{"formula": "a Ge dangling bond (backed by three Ge) near the interface of GeO2 on Ge(110)", "case": "0.8 Å into the Ge from interface 2, total charge 0, reaction: Ge• + H2 → Ge-H + H", "xc": "HSE06 hybrid DFT", "remark": "one path at one site in one model; the released atom ends up bonded, not free; not checked against measurements", "energy of the initial state relative to the neutral dangling bond alone and H2 in the gas [eV]": 0.38, "energy of the transition state relative to the neutral dangling bond alone and H2 in the gas [eV]": 1.68, "energy of the final state relative to the neutral dangling bond alone and H2 in the gas [eV]": 0.79}